Computed values

We ran rev-vdW-DF2 on manganous chloride (MnCl₂) in C2/m, no. 12 (+1.5% shear deformation between [100] and [010]) and found that its avg. NN distance rNN is 2.514 Å, its minimum distance from Cl to its nearest neighbors is 2.514 Å and its maximum first-shell bond length around chlorine is 2.530 Å.
We ran PBEsol on lithium niobium sulfide (LiNbS₃) in R-3, no. 148 (+1.5% uniaxial deformation along [1-100], cell otherwise fixed) and found that its avg. NN distance rNN is 2.370 Å, its minimum distance from S to its nearest neighbors is 2.330 Å and its maximum first-shell bond length around sulfur is 2.630 Å.
When a sheet of AuCl (-0.5% biaxial strain in its plane) is calculated with PBE (remark: doubtful), the avg. NN distance rNN is 2.367 Å, the thickness between the outermost atoms is 3.617 Å, the minimum distance from Cl to its nearest neighbors is 2.367 Å and the maximum first-shell bond length around chlorine is 2.367 Å.
When MgCdH₃F in Amm2, no. 38 (in the MgHgH₃F lattice) is calculated with PBEsol, the avg. NN distance rNN is 1.935 Å and the average distance from the Cd site to the atoms in its nearest-neighbour shell is 1.887 Å.
When HgZn₃S₂Se₂ in Amm2, no. 38 ((010) in-plane biaxial strain of +2%, no out-of-plane cell relaxation) is calculated with PBEsol, the avg. NN distance rNN is 2.418 Å, the minimum distance from Se to its nearest neighbors is 2.472 Å and the maximum first-shell bond length around selenium is 2.620 Å.
We ran PBE on InGaAl2O6 in Cm (+1% uniaxial strain along [100], other dimensions held) and found that its avg. NN distance rNN is 1.854 Å, its minimum distance from O to its nearest neighbors is 1.750 Å and its maximum first-shell bond length around oxygen is 1.990 Å.
When CrN in Fm-3m (on the lattice of NbN) is calculated with PBEsol, the avg. NN distance rNN is 2.186 Å and the average distance from the Cr site to its 6 nearest neighbors is 2.186 Å.
We ran PBEsol on a sheet of AlVSe4 (-0.75% biaxial strain in its plane) and found that its avg. NN distance rNN is 2.472 Å, its thickness between the outermost atoms is 3.072 Å, its minimum distance from V to its nearest neighbors is 2.466 Å and its maximum first-shell bond length around vanadium is 2.468 Å.